* Hg3Zn5S8 [Pm], neutral Hg vacancy (site 1 of 3), 32-atom cell: DD-RSH-CAM (remark: doubtful: the moment doesn't fit the electron count, so bands are partly filled on this k-mesh) theoretical widest gap near the Fermi level 1.471 eV, theoretical gap between filled and empty levels 0.000 eV, net spin moment of the cell 1.5 μB, largest spin moment on one atom 0.367 μB